Simulation summary

r2SCAN+rVV10 gives Br-substituted, initially bare wurtzite ZnO(10-10) (1.5 O nm⁻² removed, 2 Br added per O removed) (1.34 nm² cell) (remark: a rebuilt layer, which a real surface needn't reach) a mean Bader charge per added bromine atom bonded to 3 Zn of -0.53 e and a mean Br-Zn bond length for added Br bonded to 3 Zn of 2.576 angstrom.

r2SCAN+rVV10 predicts that a rearranged form of fluorinated α-Al2O3(1-102), with terminal F and bridging F, after adsorbing 4.9 HF per nm² (1.22 nm² cell) (remark: a rebuilt layer, which a real surface needn't reach) has a mean Bader charge per added hydrogen atom bonded to 1 O of 0.65 e and a mean H-O bond length for added H bonded to 1 O of 0.973 angstrom.